Simulation summary

Formula & Space group & Functional & DOS within ~0.2 eV of E$_F$ [states/eV per atom] \\
\hline
tetragonal AsSbOS$_2$ & P4/nmm & rVV10 & 0.043 \\